Simulation summary

trigonal Ge4Si3Sn (space group P3m1, #156), -0.5% biaxial strain in the (11-20) plane by GFN1-xTB (tight binding) → D(E) averaged from about 0.2 eV below to about 0.2 eV above EF 0.059 states/eV per atom, strain energy Es 0.480 meV/atom, average in-plane stress (tensile positive) -0.603 GPa